First-principles data

hexagonal Al5Ru3 [No. 187] by r2SCAN (remark: doubtful) → electronic density of states near the Fermi level (within about 0.2 eV) 0.436 states/eV per atom
TiGeTe [P4/nmm], on the lattice of HfGeTe by LDA → electronic density of states near the Fermi level (within about 0.2 eV) 0.437 states/eV per atom
tetragonal InZn2 [No. 139] by PBEsol → electronic density of states near the Fermi level (within about 0.2 eV) 0.291 states/eV per atom, elastic stiffness coefficient c11 83.46 GPa, elastic stiffness coefficient c12 60.74 GPa, elastic stiffness coefficient c13 41.46 GPa, elastic stiffness coefficient c33 105.7 GPa, elastic stiffness coefficient c44 -5.07 GPa
orthorhombic ruthenium diboride, (100) plane strained biaxially by +0.5% by r²SCAN+SOC → electronic density of states near the Fermi level (within about 0.2 eV) 0.188 states/eV per atom, elastic strain energy 0.905 meV atom⁻¹, mean in-plane stress (negative in compression) 3.346 GPa